Calculated properties

| formula | symmetry | functional | formation energy [eV/atom] |
|---|---|---|---|
| UCeK$_2$Te$_4$ | #10 | r²SCAN+rVV10 | -1.5 |